{"compound": "WZn₃N₄", "space_group": "Pmn2₁, orthorhombic", "method": "r2SCAN", "max. phonon frequency [cm⁻¹]": 894, "highest zone-centre LO frequency [cm⁻¹]": 890, "mean vibrational frequency [cm⁻¹]": 367, "Debye temperature θD from the average phonon frequency [K]": 705, "maximum phonon gap [cm⁻¹]": 165, "zero-point energy (ZPE) [meV per atom]": 68.3}
{"compound": "ferroelectric CsH₂AsO₄", "method": "r2SCAN", "max. phonon frequency [cm⁻¹]": 2689, "mean vibrational frequency [cm⁻¹]": 650, "Debye temperature θD from the average phonon frequency [K]": 1248, "maximum phonon gap [cm⁻¹]": 1236, "zero-point energy (ZPE) [meV per atom]": 121.0, "specific heat cv at 298 K [J/g·K]": 0.443}